Computed values

We ran r2SCAN on W3Mo2 (space group Fmmm, no. 69) (-0.75% [001] uniaxial strain) (remark: doubtful) and found that its strain energy E_s is 1.012 meV atom⁻¹.
We ran mBEEF on MnGa2Al6 (space group P-62m) (-2% uniaxial strain along [0001]) and found that its theoretical band-gap energy is 0.0 eV.
When Ag2ZnSiS2Te2 (space group Cm, no. 8) is calculated with r2SCAN, the average electron effective mass is 0.18 m_e.
When Ag12In3Sn (space group P4/mmm, no. 123) is calculated with TM, the DOS near E_F (about ±0.4 eV) is 0.297 states/eV per atom.
We ran LDA on SiC (space group P3m1, no. 156) (ε_biax = +2% in the (11-20) plane, all other strains zero) and found that its hole effective mass (harmonic mean over directions) is 0.623 m_e. As measured, unstrained SiC (6H, P63mc) has a hole mass of 1 m_e (single overall value).
We ran r2SCAN+D3(BJ) on Lu2Se3 (space group R-3m, no. 166) (same cell size and shape as Lu2S3) and found that its average nearest-neighbor distance is 2.688 Å and its average distance from the Se site to its first coordination shell is 2.759 Å.
We ran PBEsol on Mg3Ga2O6 (space group R3m) and found that its K_0 is 151 GPa.
When Sc5P4S (space group I4/mmm, no. 139) (at p = 9 GPa) is calculated with r2SCAN+rVV10, the DOS near E_F (about ±0.2 eV) is 0.181 states/eV per atom.
We ran HSE06 on ScAgO2 (space group P3m1, no. 156) and found that its D_calc is 5.832 g/cc, its average nearest-neighbor distance is 2.120 Å, its unit cell dimension a is 3.190 Å, its unit-cell edge length c is 5.970 Å and its average distance from the O site to its first coordination shell is 2.244 Å.
We ran evGW0@r2SCAN on AsS (space group C2/c) (at 3 GPa) and found that its theoretical band-gap energy is 1.7 eV. In the lab, AsS (realgar, P21/c) at ambient pressure shows a band gap of 2.5 eV.
We ran r2SCAN on ScAl4N5 (space group Imm2) and found that its D_calc is 3.318 g/cc, its average nearest-neighbor distance is 1.908 Å, its unit cell dimension a is 3.151 Å, its lattice parameter b is 15.96 Å, its unit-cell edge length c is 4.437 Å and its ⟨d_NN⟩ (Sc site, 4-fold coordination) is 2.077 Å.
When Sc6S2OSe6 (space group Imm2) is calculated with r2SCAN, the atomic volume is 31 Å3/atom.